At the r2SCAN meta-GGA level, a Zn atom (bonded to 4 O; 3.50 Å from the defect) at an O vacancy (charge +2; the missing O was bonded to 2 In and 2 Zn; nearest metals Zn at 2.3 Å, Zn at 2.4 Å, In at 2.4 Å, In at 2.7 Å and Zn at 2.9 Å) in amorphous In-Zn oxide (In:Zn = 1:5) (remark: such values missed their lab check; a learned potential made the glass) shows a quadrupole coupling C_Q of ⁶⁷Zn of 21.4 MHz and a field-gradient asymmetry η of 0.58.
According to r2SCAN meta-GGA, a Zn atom (bonded to 3 O; to 4 O without the defect; 2.41 Å from the defect) at an O vacancy holding one H (charge +1; as H on metal; the missing O was bonded to 2 Ga and 2 Zn; nearest metals Ga at 1.8 Å, Ga at 2.1 Å, Zn at 2.4 Å, Zn at 2.4 Å and Zn at 3.5 Å) in amorphous ternary oxide containing gallium and zinc in a mole ratio of 1 to 1 (remark: such values missed their lab check; a learned potential made the glass) has a quadrupole coupling C_Q of ⁶⁷Zn of 53.5 MHz and a field-gradient asymmetry η of 0.55.
According to HSE06 on r²SCAN geometries, a Zn atom (bonded to 4 O; 2.44 Å from the defect) at interstitial H (charge +1; as a hydroxyl; nearest metals Zn at 2.4 Å, In at 2.5 Å, Zn at 2.6 Å, Ga at 2.8 Å and Zn at 3.5 Å) in amorphous In-Ga-Zn oxide (In:Ga:Zn = 1:3:2) (remark: such values missed their lab check; a learned potential made the glass) has a quadrupole coupling C_Q of ⁶⁷Zn of 17.2 MHz.
At the LAK on r²SCAN geometries level, a Zn atom (bonded to 5 O; 3.28 Å from the defect) at an O vacancy holding one H (charge +1; as H on metal; the missing O was bonded to 4 Zn; nearest metals Zn at 1.9 Å, Zn at 1.9 Å, Zn at 2.4 Å, Zn at 3.1 Å and Zn at 3.2 Å) in amorphous In-Zn oxide (In:Zn = 1:2) (remark: such values missed their lab check; a learned potential made the glass) shows a quadrupole coupling C_Q of ⁶⁷Zn of 14.0 MHz.
According to HSE06 on r²SCAN geometries, a Zn atom (bonded to 5 O; 2.95 Å from the defect) at interstitial H (charge -1; as a hydroxyl; nearest metals Zn at 2.5 Å, In at 2.6 Å, In at 2.6 Å, Ga at 2.6 Å and In at 2.9 Å) in amorphous In-Ga-Zn oxide (In:Ga:Zn = 3:1:1) (remark: such values missed their lab check; a learned potential made the glass; metals trap two of the electrons, and in HSE06 such forms are almost never as stable as charge +1; includes a lasting rearrangement of the glass) has a quadrupole coupling C_Q of ⁶⁷Zn of -22.6 MHz.
According to r2SCAN meta-GGA, a Zn atom (bonded to 5 O; 3.26 Å from the defect) at an O vacancy holding one H (charge -1; as H on metal; the missing O was bonded to 2 In and 1 Ga; nearest metals Ga at 2.0 Å, In at 2.4 Å, In at 2.4 Å, Zn at 3.1 Å and Ga at 3.1 Å) in amorphous In-Ga-Zn oxide (In:Ga:Zn = 2:1:3) (remark: such values missed their lab check; a learned potential made the glass; it may ionize in a larger cell; metals trap two of the electrons, and in HSE06 such forms are almost never as stable as charge +1; includes a lasting rearrangement of the glass) has a quadrupole coupling C_Q of ⁶⁷Zn of 8.2 MHz and a field-gradient asymmetry η of 0.71.
At the r2SCAN meta-GGA level, a Zn atom (bonded to 4 O at 1.97 to 2.00 Å) in amorphous ternary oxide containing indium and zinc in a mole ratio of 1 to 3 (melt-quench model no. 6, without defects) (remark: such values missed their lab check; a learned potential made the glass) shows a quadrupole coupling C_Q of ⁶⁷Zn of 14.5 MHz and a field-gradient asymmetry η of 0.51.
According to HSE06 on r²SCAN geometries, a Zn atom (bonded to 4 O; 3.79 Å from the defect) at an O vacancy with one H 3.7 Å away (charge -1; as H on metal; the missing O was bonded to 1 In and 2 Zn; the metals nearest to the vacant site are In at 1.7 Å, Zn at 1.8 Å, Zn at 1.9 Å, Zn at 2.5 Å and Zn at 3.2 Å) in amorphous InGaZnO4 with a low mass density of 5.24 g cm⁻³ (remark: such values missed their lab check; a learned potential made the glass; metals trap two of the electrons, and in HSE06 such forms are almost never as stable as charge +1) has a quadrupole coupling C_Q of ⁶⁷Zn of -29.2 MHz.
According to r2SCAN meta-GGA, a Zn atom (bonded to 4 O; 2.81 Å from the defect) at interstitial H (charge +1; as a hydroxyl; nearest metals Zn at 2.4 Å, Zn at 2.5 Å, Zn at 2.6 Å, Zn at 2.8 Å and Zn at 2.8 Å) in amorphous ternary oxide containing gallium and zinc in a mole ratio of 1 to 5 (remark: such values missed their lab check; a learned potential made the glass) has a quadrupole coupling C_Q of ⁶⁷Zn of 11.5 MHz and a field-gradient asymmetry η of 0.37.
At the HSE06 on r²SCAN geometries level, a Zn atom (bonded to 4 O; 3.81 Å from the defect) at interstitial H (charge -1; as H on metal; nearest metals Zn at 1.6 Å, Zn at 1.7 Å, Zn at 2.0 Å, Zn at 2.7 Å and Zn at 3.4 Å) in amorphous ternary oxide containing gallium and zinc in a mole ratio of 1 to 2 (remark: such values missed their lab check; a learned potential made the glass; usually not the lowest form at this charge) shows a quadrupole coupling C_Q of ⁶⁷Zn of -8.2 MHz.
According to LAK on r²SCAN geometries, a Zn atom (bonded to 4 O; 2.88 Å from the defect) at an O vacancy (charge +2; the missing O was bonded to 2 In and 2 Zn; nearest metals In at 2.2 Å, Zn at 2.3 Å, Zn at 2.5 Å, In at 2.7 Å and Zn at 2.9 Å) in amorphous ternary oxide containing indium and zinc in a mole ratio of 1 to 1 (remark: such values missed their lab check; a learned potential made the glass; includes a lasting rearrangement of the glass) has a quadrupole coupling C_Q of ⁶⁷Zn of 21.3 MHz.
According to r2SCAN meta-GGA, a Zn atom (bonded to 4 O; 2.18 Å from the defect) at an O vacancy (charge +2; the missing O was bonded to 3 In and 1 Zn; nearest metals Zn at 2.2 Å, In at 2.4 Å, In at 2.5 Å, In at 2.6 Å and In at 3.0 Å) in amorphous 5:1:3 indium-gallium-zinc oxide (remark: such values missed their lab check; a learned potential made the glass) has a quadrupole coupling C_Q of ⁶⁷Zn of 44.4 MHz and a field-gradient asymmetry η of 0.07.
According to HSE06 on r²SCAN geometries, a Zn atom (bonded to 4 O; 2.63 Å from the defect) at interstitial H (charge +1; as a hydroxyl; nearest metals Ga at 2.6 Å, Zn at 2.6 Å, In at 2.7 Å, In at 2.7 Å and In at 2.7 Å) in amorphous In-Ga-Zn oxide (In:Ga:Zn = 2:3:1) (remark: such values missed their lab check; a learned potential made the glass; the structure isn't a minimum in HSE06; includes a lasting rearrangement of the glass; the sign means little, as η is near 1) has a quadrupole coupling C_Q of ⁶⁷Zn of -35.1 MHz.
At the HSE06 on r²SCAN geometries level, a Zn atom (bonded to 5 O; 3.68 Å from the defect) at an O vacancy holding one H (charge +1; as H on metal; the missing O was bonded to 1 Ga and 2 Zn; nearest metals Zn at 1.8 Å, Ga at 1.8 Å, Ga at 2.8 Å, Zn at 2.9 Å and Zn at 3.4 Å) in amorphous In-Ga-Zn oxide (In:Ga:Zn = 1:3:6) (remark: such values missed their lab check; a learned potential made the glass) shows a quadrupole coupling C_Q of ⁶⁷Zn of 18.1 MHz.
At the HSE06 on r²SCAN geometries level, a Zn atom (bonded to 4 O at 1.91 to 2.09 Å) (the lower in coupling of 2 such) in amorphous ternary oxide containing gallium and zinc in a mole ratio of 2 to 1 (melt-quench model no. 3, without defects) (remark: such values missed their lab check; a learned potential made the glass) shows a quadrupole coupling C_Q of ⁶⁷Zn of -25.7 MHz.
At the LAK on r²SCAN geometries level, a Zn atom (bonded to 4 O; 3.54 Å from the defect) at interstitial H (charge +1; as a hydroxyl; nearest metals Zn at 2.4 Å, In at 2.6 Å, In at 2.7 Å, In at 2.7 Å and Zn at 3.0 Å) in amorphous ternary oxide containing indium and zinc in a mole ratio of 2 to 1 (remark: such values missed their lab check; a learned potential made the glass; includes a lasting rearrangement of the glass) shows a quadrupole coupling C_Q of ⁶⁷Zn of 23.7 MHz.